First-principles data

## fcc Cu bicrystal with substitutional Ti at its Σ5 (210)[001] symmetric tilt boundary, GB area per Ti atom 0.14 nm², pulled perpendicular to the GB at 0 K with Poisson contraction suppressed, GBs spaced 12 Å apart in a 30-site bicrystal of minimum transverse size 3.6 Å
RPBE results
remark: not checked against measurements; the boundary with Ti rearranged before its highest stress
change in ideal tensile strength relative to the clean grain boundary: -10.9 %